O3I, two-dimensional (2D) nanosheet by DFT (PBEsol) -> ionization potential 8.08 eV
HfW2S3Se3, two-dimensional (2D) nanosheet, biaxial strain ε∥ = +1% by DFT (PBE) (remark: doubtful) -> ionization potential 5.65 eV
gold(I) iodide, two-dimensional (2D) nanosheet by DFT-LDA (remark: doubtful: it relaxed to a cell whose proportions differ from the given one's by over 8%) -> ionization potential 4.80 eV
Cd2ZnCl6, two-dimensional (2D) nanosheet, biaxial strain ε∥ = +1.2% by DFT-LDA -> ionization potential 7.98 eV